Sr/Zr co-doped CaTiO$_{3}$ perovskite (1 Sr replacing Ca and 1 Zr replacing Ti per 8 f.u.), one quasirandom arrangement, vanishing stress tensor, sp. gr. P1; DFT (PBEsol) (remark: not checked against measurements); lowest zone-center optical phonon (40-atom cell, no LO-TO splitting): 81 cm-1; highest zone-center optical phonon (40-atom cell, no LO-TO splitting): 801 cm-1
perovskite-phase BaZrO$_{3}$ with 1 bismuth and 1 lithium co-substituted for barium in every 8 formula units, most stable of the configurations tested, unstressed P4mm structure; DFT (PBEsol) (remark: not checked against measurements); lowest zone-center optical phonon (40-atom cell, no LO-TO splitting): 38 cm-1; highest zone-center optical phonon (40-atom cell, no LO-TO splitting): 790 cm-1
TiO$_{2}$ (anatase, 12 f.u.) with Ti partially replaced by 4 Zn and 8 Ta, most stable of the configurations tested, unstressed P$\bar{1}$ structure; DFT (PBEsol) (remark: not checked against measurements); lowest zone-center optical phonon (36-atom cell, no LO-TO splitting): 51 cm-1; highest zone-center optical phonon (36-atom cell, no LO-TO splitting): 932 cm-1
perovskite NaTaO3, (110) film at 0% biaxial strain, space group P-1; DFT (PBEsol) (remark: not checked against measurements); lowest zone-center optical phonon (20-atom cell, no LO-TO splitting): 59 cm-1; highest zone-center optical phonon (20-atom cell, no LO-TO splitting): 938 cm-1